Computed values

We ran r²SCAN+rVV10 on the reaction O-H* + MoO2Br2 → O-MoOBr2(OH)* on amorphous SiO₂ film surface with an areal OH density of 4.1/nm² (1.45 nm² supercell) (remark: one patch of a glass that a learned potential made; the slab has a lower form) and found that its Bader partial charge on the reacting Mo atom in the transition-state structure is 2.51 e. We ran r²SCAN+rVV10 on the reaction [C5H4N]* + HfCl4 → Cl* + [C5H4N]HfCl3* at a full inhibitor layer of pyridine (bound by pyridine → C5H4N* + ½ H2; 4.6 per nm²) on clean molybdenum (110) surface (1.54 nm² supercell) and found that its Bader partial charge on the reacting Mo atom in the transition-state structure is 0.41 e, its Bader partial charge on the reacting N atom in the transition-state structure is -1.20 e, its Bader partial charge on the reacting Hf atom in the transition-state structure is 2.32 e and its Bader partial charge on the reacting Cl atom in the transition-state structure is -0.62 e.